First-principles data

crystal; system; functional; result
SiCl3OH adsorbed on the (110) facet of tetragonal-phase MoSi2 terminated by molybdenum and silicon; -; rev-vdW-DF2; "shortest Si(adsorbate)–Si(surface) bond length 2.43 angstrom; closest Cl(ads)–Mo(surf) contact 2.54 angstrom; r(O–H) within the adsorbate 0.97 angstrom; r(O–Si) within the adsorbate 1.65 angstrom; longest Si–Cl bond in the adsorbed species 2.48 angstrom"
SiH2F adsorbed on the Si-terminated C54 TiSi2(111) surface; -; rev-vdW-DF2; "shortest Si(adsorbate)–Si(surface) bond length 2.34 angstrom; closest Si(ads)–Ti(surf) contact 2.72 angstrom; closest H(ads)–Ti(surf) contact 1.99 angstrom; r(F–Si) within the adsorbate 1.62 angstrom; longest Si–H bond in the adsorbed species 1.56 angstrom"
Si-terminated NiSi2(111) slab with adsorbed cyclo[CH(SiI2)CHCHCHCH]; -; rev-vdW-DF2; "shortest Si(adsorbate)–Si(surface) bond length 2.30 angstrom; closest C(ads)–Si(surf) contact 2.01 angstrom; r(I–Si) within the adsorbate 2.50 angstrom; r(Si–C) within the adsorbate 1.90 angstrom; r_max(C–C), adsorbate-internal bonds 1.56 angstrom"
SiHI2 on Si-terminated CoSi2(111) with 16.1 preadsorbed Si atoms per nm²; 1.12 nm² of surface per periodic cell; rev-vdW-DF2; "shortest Si(adsorbate)–Si(surface) bond length 2.36 angstrom; r(I–Si) within the adsorbate 2.47 angstrom; r(Si–H) within the adsorbate 1.49 angstrom"
Si-terminated NbSi2(10-12) slab with adsorbed cyclo[CH(SiH)CHCHCHCH]; -; rev-vdW-DF2; "shortest Si(adsorbate)–Si(surface) bond length 2.47 angstrom; closest Si(ads)–Nb(surf) contact 2.58 angstrom; closest H(ads)–Nb(surf) contact 1.90 angstrom; closest C(ads)–Si(surf) contact 2.04 angstrom; r(Si–H) within the adsorbate 1.76 angstrom; r(Si–C) within the adsorbate 1.93 angstrom"
SiCl adsorbed on Si-terminated tetragonal WSi2(112); -; rev-vdW-DF2; "shortest Si(adsorbate)–Si(surface) bond length 2.29 angstrom; closest Si(ads)–W(surf) contact 2.51 angstrom; r(Si–Cl) within the adsorbate 2.07 angstrom"
SiCl2F surface species on NiSi(010) with Ni and Si in the outermost layer (axis lengths b < a < c); -; rev-vdW-DF2; "shortest Si(adsorbate)–Si(surface) bond length 2.34 angstrom; closest Cl(ads)–Ni(surf) contact 2.55 angstrom; r(F–Si) within the adsorbate 1.60 angstrom; longest Si–Cl bond in the adsorbed species 2.12 angstrom"
SiH2SiH2 adsorbed on Si-terminated ZrSi2(021) (axes c < a < b); -; rev-vdW-DF2; "shortest Si(adsorbate)–Si(surface) bond length 2.33 angstrom; closest Si(ads)–Zr(surf) contact 2.98 angstrom; closest H(ads)–Zr(surf) contact 2.18 angstrom; longest Si–H bond in the adsorbed species 1.57 angstrom; d_Si–Si of the adsorbed species 2.37 angstrom"
SiF adsorbed on Si-terminated PtSi(011) (axes b < a < c); -; rev-vdW-DF2; "shortest Si(adsorbate)–Si(surface) bond length 2.40 angstrom; closest Si(ads)–Pt(surf) contact 2.41 angstrom; r(F–Si) within the adsorbate 1.61 angstrom"
SiBr2I2 adsorbed on the (110) facet of Mo3Si with Si as the terminating layer; -; rev-vdW-DF2; "shortest Si(adsorbate)–Si(surface) bond length 2.44 angstrom; closest Br(ads)–Mo(surf) contact 2.67 angstrom; closest I(ads)–Mo(surf) contact 2.85 angstrom; longest Br–Si bond in the adsorbed species 2.52 angstrom; longest Si–I bond in the adsorbed species 2.81 angstrom"